Sc3CuC4 in Immm was studied in r2SCAN meta-GGA, where its optical absorption per unit volume of a small spherical particle in water between 400 and 700 nm equals 19 μm²/μm³ and its optical absorption per unit volume of a small spherical particle in water between 700 and 1350 nm equals 8.9 μm²/μm³. K3Ag2Zr4F23 in P2_1/c was studied in r2SCAN meta-GGA, where its net magnetization equals 0.052 T. MgHfZnIn in Pmmm was studied in r2SCAN meta-GGA, where its optical absorption per unit volume of a small spherical particle in water between 400 and 700 nm equals 14 μm²/μm³ and its optical absorption per unit volume of a small spherical particle in water between 700 and 1350 nm equals 5.9 μm²/μm³. CaAlGe in P-6m2 was studied in r2SCAN meta-GGA, where its free-carrier plasma frequency equals 4.42 eV, its √⟨v_F²⟩ equals 7.17 ×10⁵ m/s, its ρλ equals 18.6 ×10⁻¹⁶ Ω m², its minimum unscreened plasma frequency equals 3.69 eV, its largest intraband plasma frequency equals 4.74 eV and its ρ × λ (best axis) equals 16.4 ×10⁻¹⁶ Ω m². Within r2SCAN meta-GGA, TiNiPd3 in C2/m is found to have a V/N of 14.1 Å^3/atom. Within r2SCAN+U, Ra2Fe(HP2O7)(P2O7) in P1 is found to have an average Bader volume per Ra atom of 28.4 Å³, an average Bader volume per Fe atom of 7.4 Å³, an average Bader volume per H atom of 1.2 Å³, an average Bader volume per P atom of 2.8 Å³ and an average Bader volume per O atom of 15.6 Å³. Sc3RhGa2 in P4/mmm was studied in r2SCAN meta-GGA, where its modulus of rigidity (G) equals 38.8 GPa, its modulus of elasticity equals 103 GPa, its Poisson ratio equals 0.33, its calculated density equals 5.82 g/cm^3, its inverse volume compressibility equals 101 GPa and its universal anisotropic index equals 2.7. Within r2SCAN meta-GGA, La3Pd13B2 in P6/mmm is found to have a mean atoms-in-molecules (AIM) charge on La of 1.67 e, a mean atoms-in-molecules (AIM) charge on Pd of -0.40 e and a mean atoms-in-molecules (AIM) charge on B of 0.09 e.